Simulation summary

compound & symmetry & case & functional & remark & result \\
\hline
Cr3Si-type Nb3Si & - & Ni_Nb defect, 1 in 24 & r2SCAN+rVV10 & - & substitutional energy 0.0 eV \\
ZnGaBi & F-43m & - & PBEsol & - & atomic volume 24 Å³ per atom \\
U2CrN3 (010) surface & No. 71 & 7.4 Å film & LDA & doubtful & electron work function 2.9 eV \\
A15 V3As & - & Zr_V defect, 1 in 24 & vdW-DF3-opt1 & - & substitutional energy 1.1 eV \\